weberite-type Ho3TaO7 by r²SCAN → averaged Ho self-IFC 224 N/m, averaged Ta self-IFC 516 N/m, averaged O self-IFC 207 N/m
TaRu3 (space group P-6m2) by r²SCAN → averaged Ta self-IFC 197 N/m, averaged Ru self-IFC 201 N/m